Computed values

Sn2Si3CGe4 (Imm2, #44) was studied in r2SCAN, where its volume equals 21 Å³/atom.
Fe2CoNi (P4/mmm, #123) was studied in EAM (force field), where its elastic constant C44 equals 97.55 GPa, its Poisson's ratio (Hill average) equals 0.353, its longitudinal speed of sound in a polycrystal equals 4.910 km/s, its transverse speed of sound in a polycrystal equals 2.339 km/s and its elastic Debye temperature equals 348.4 K.